| Compound | Space group | System | Functional | Result | observed |
|---|---|---|---|---|---|
| tetragonal AuPb3(110) surface | #121 | - | r²SCAN+rVV10 | work function 3.88 eV | - |
| CuMg2GaS4 | Pmn21 | - | r2SCAN meta-GGA | r2SCAN high-frequency relative permittivity 5.15 | - |
| Ta3Al | Pm-3n | - | revTPSS | E_form -0.11 eV/atom | Ta3Al (phase not stated): formation enthalpy -37.2 kJ/mol (298 K, Knudsen effusion mass spectrometry) |
| monoclinic monocalcium aluminate | #11 | temperature: 300, mass of: Al, mass: 12.0 | Boltzmann equation in r²SCAN, with Al's mass set to 12 | Tr(κph)/3 at T = 300 K from the phonon Boltzmann equation at the r2SCAN level, with one atomic species assigned a different mass 17.49 W/m·K; lattice thermal conductivity along the most conductive direction at 300 K (BTE, r2SCAN, atomic mass of one element changed) 21.05 W/m·K; smallest principal component of the lattice thermal conductivity tensor at 300 K from the Boltzmann transport equation with r²SCAN and a modified mass for one element 13.09 W/m·K; ratio of maximum to minimum directional lattice thermal conductivity at 300 K from the Boltzmann transport equation with r2SCAN and an altered atomic mass for one element 1.61; direction-averaged κL at 300 K without isotope scattering (r2SCAN phonon BTE, modified atomic mass for one element) 17.70 W/m·K; mean relative phonon linewidth at 300 K (BTE, r2SCAN, one element's mass changed) 1.06 % | - |